Simulation summary

Ge3CO8 (No. 1), on the lattice of Si3CO8 by HISS (remark: without LO-TO splitting) → highest-frequency Γ mode without LO–TO splitting 1226 cm⁻¹
InAl2PN2 (P3m1) by r2SCAN (remark: without LO-TO splitting) → highest-frequency Γ mode without LO–TO splitting 751 cm⁻¹
V2CGe (P63/mmc), +3.38% shear strain between [1-100] and [11-20] by HSE06 → mean density of states in a window of roughly ±0.2 eV centred on EF 0.403 states/eV per atom
Ga2AuBaSi (No. 107) by HSE06 → formation energy from the elements -0.50 eV per atom